Within EAM (force field), Pt3NiCu8 [Pmmm] (+1.5% uniaxial strain along [100]) is found to have an energy relative to the unstrained cell of 0.622 meV/atom and a uniaxial stress, positive in tension of 1.133 GPa.
Within SevenNet-0 (machine-learned potential), tetragonal rutile vanadium(IV) oxide (+1.6% biaxial strain in the (100) plane, other dimensions held) is found to have an energy relative to the unstrained cell of 7.912 meV/atom and a mean in-plane stress, positive in tension of 6.311 GPa.
InAlGa2As2Bi2 [Pm] (+3.6% shear strain between [001] and [010]) was studied in PET-OMat-S+D3(BJ) (machine-learned potential), where its energy relative to the unstrained cell equals 2.577 meV/atom and its shear stress equals 0.841 GPa.
Within GFN1-xTB (tight binding), Ga6P3As2Sb [Cm] (+1% biaxial strain in the (010) plane) is found to have an energy relative to the unstrained cell of 1.866 meV/atom and a mean in-plane stress, positive in tension of 1.237 GPa.
Within MACE-MPA-0 (machine-learned potential), a two-dimensional crystal of TaMoS$_{2}$Se$_{2}$ (+2% biaxial strain in its plane) is found to have an energy relative to the unstrained cell of 8.524 meV/atom and a mean in-plane stress, positive in tension of 2.089 N/m.
spinel V$_{2}$AlO$_{4}$ [Fd$\bar{3}$m] (+4.5% shear strain between [110] and [001]) was studied in MACE-MPA-0 (machine-learned potential), where its energy relative to the unstrained cell equals 1.651 meV/atom and its shear stress equals 1.839 GPa.
MnFeCo$_{3}$Ni$_{3}$ [P$\bar{4}$m2] (+1.2% biaxial strain in the (001) plane) was studied in PET-OMat-S (machine-learned potential), where its energy relative to the unstrained cell equals 1.478 meV/atom and its mean in-plane stress, positive in tension equals 1.747 GPa.
titania (TiO$_{2}$) [Fd$\bar{3}$m] (-1.5% biaxial strain in the (001) plane) was studied in GFN1-xTB (tight binding), where its energy relative to the unstrained cell equals 1.726 meV/atom and its mean in-plane stress, positive in tension equals -0.876 GPa.
Within PBE+D3, β-Si3N4 [P63/m] (+1.6% biaxial strain in the (0001) plane) is found to have an energy relative to the unstrained cell of 9.035 meV/atom and a mean in-plane stress, positive in tension of 8.414 GPa.
Within GGA-PBEsol, silicon dioxide (SiO$_{2}$) [P3$_{1}$21] (+1.2% biaxial strain in the (0001) plane) is found to have an energy relative to the unstrained cell of 0.873 meV/atom and a mean in-plane stress, positive in tension of 0.899 GPa.
YInF$_{6}$ [P4/mmm] (+1.5% biaxial strain in the (110) plane, other dimensions held) was studied in r²SCAN, where its energy relative to the unstrained cell equals 5.183 meV/atom and its mean in-plane stress, positive in tension equals 2.732 GPa.
ordered W$_{0.875}$Mo$_{0.125}$ [P$\bar{4}$m2] (+1% uniaxial strain along [110]) was studied in r²SCAN, where its energy relative to the unstrained cell equals 1.589 meV/atom and its uniaxial stress, positive in tension equals 3.064 GPa.
Within PBE+D3(BJ), ordered In$_{0.5}$Ga$_{0.5}$Se$_{0.5}$Te$_{0.5}$ [P3m1] (+1.5% shear strain between [0001] and [11-20]) is found to have an energy relative to the unstrained cell of 0.210 meV/atom and a shear stress of 0.149 GPa.
Within GGA-PBE, YScNb2O8 [P1] (-1.5% uniaxial strain along [010], other dimensions held) is found to have an energy relative to the unstrained cell of 2.494 meV/atom and a uniaxial stress, positive in tension of -4.183 GPa.
Within GGA-PBEsol, ordered Cd$_{0.75}$Hg$_{0.25}$Te [P3m1] (+1% biaxial strain in the (0001) plane, other dimensions held) is found to have an energy relative to the unstrained cell of 1.704 meV/atom and a mean in-plane stress, positive in tension of 0.911 GPa.
ordered Ba$_{0.5}$Sr$_{0.5}$ZrO$_{3}$ [P4/mmm] (+4.5% shear strain between [100] and [001]) was studied in GGA-PBEsol, where its energy relative to the unstrained cell equals 7.032 meV/atom and its shear stress equals 3.495 GPa.
Within PET-MAD-S 1.6 (machine-learned potential), Sc$_{5}$Al$_{2}$N$_{7}$ [R$\bar{3}$m] (-1% uniaxial strain along [0001]) is found to have an energy relative to the unstrained cell of 1.531 meV/atom and a uniaxial stress, positive in tension of -4.628 GPa.
boron monoarsenide (BAs) [P6$_{3}$/mmc] (+1.5% biaxial strain in the (0001) plane) was studied in r2SCAN+rVV10, where its energy relative to the unstrained cell equals 11.30 meV/atom and its mean in-plane stress, positive in tension equals 6.354 GPa.
Within GGA-PBE, cubic strontium titanium oxide (+1.6% biaxial strain in the (001) plane) is found to have an energy relative to the unstrained cell of 6.168 meV/atom and a mean in-plane stress, positive in tension of 5.144 GPa.
CsSnI$_{2}$Br [P4/mmm] (+2.4% biaxial strain in the (001) plane) was studied in DFT-LDA (remark: doubtful), where its energy relative to the unstrained cell equals 7.713 meV/atom.
Within PBE+D3(BJ), 2H beta-gallium(II) selenide (+2.4% biaxial strain in the (0001) plane) is found to have an energy relative to the unstrained cell of 8.669 meV/atom and a mean in-plane stress, positive in tension of 2.387 GPa.
Within PET-MAD-S 1.6 (machine-learned potential), ordered Hf$_{0.25}$Zr$_{0.5}$Ti$_{0.25}$N [Imm2] (+0.75% biaxial strain in the (001) plane) is found to have an energy relative to the unstrained cell of 2.235 meV/atom and a mean in-plane stress, positive in tension of 4.191 GPa.
ordered Hf$_{0.25}$Zr$_{0.75}$O$_{2}$ [P1] (-3% biaxial strain in the (001) plane) was studied in MACE-MPA-0+D3(BJ) (machine-learned potential), where its energy relative to the unstrained cell equals 24.22 meV/atom and its mean in-plane stress, positive in tension equals -10.72 GPa.
ordered Sn$_{0.5}$Ge$_{0.5}$C$_{7}$ [P$\bar{4}$m2] (-1% biaxial strain in the (001) plane) was studied in RPBE+D3, where its energy relative to the unstrained cell equals 3.343 meV/atom and its mean in-plane stress, positive in tension equals -6.732 GPa.
Within SevenNet-0 (machine-learned potential), BZO (BaZrO$_{3}$) [I4/mcm] (-0.5% uniaxial strain along [001]) is found to have an energy relative to the unstrained cell of 0.290 meV/atom and a uniaxial stress, positive in tension of -1.230 GPa.
Within rigid-ion Morse (force field), ordered Sn$_{0.5}$Si$_{0.25}$Ge$_{0.25}$O$_{2}$ [Immm] (+1% biaxial strain in the (001) plane) is found to have an energy relative to the unstrained cell of 4.222 meV/atom and a mean in-plane stress, positive in tension of 6.390 GPa.
Within PET-MAD-S 1.6 (machine-learned potential), InGaO$_{3}$ [R32] (-2% biaxial strain in the (0001) plane) is found to have an energy relative to the unstrained cell of 11.57 meV/atom and a mean in-plane stress, positive in tension of -8.479 GPa.
Within GFN1-xTB (tight binding), ordered Hf$_{0.2}$Ti$_{0.8}$N [I4/m] (-2.4% uniaxial strain along [100]) is found to have an energy relative to the unstrained cell of 5.060 meV/atom and a uniaxial stress, positive in tension of -7.645 GPa.
Within SevenNet-0 (machine-learned potential), Zn$_{3}$SeTe$_{2}$ [P3m1] (+2% biaxial strain in the (0001) plane, other dimensions held) is found to have an energy relative to the unstrained cell of 6.922 meV/atom and a mean in-plane stress, positive in tension of 1.917 GPa.
Within r²SCAN, gallium(III) arsenide (GaAs) (+2% biaxial strain in the (001) plane) is found to have an energy relative to the unstrained cell of 6.447 meV/atom and a mean in-plane stress, positive in tension of 2.285 GPa.
Mo$_{2}$Pt$_{4}$NiSi$_{5}$ [Pm] (+1% uniaxial strain along [001]) was studied in PET-OMat-S (machine-learned potential), where its energy relative to the unstrained cell equals 0.877 meV/atom and its uniaxial stress, positive in tension equals 1.827 GPa.
Within rev-vdW-DF2, ordered W$_{0.75}$Mo$_{0.25}$S$_{0.5}$Se$_{1.5}$ [P3m1] (-3% uniaxial strain along [1-100]) is found to have an energy relative to the unstrained cell of 11.30 meV/atom and a uniaxial stress, positive in tension of -6.073 GPa.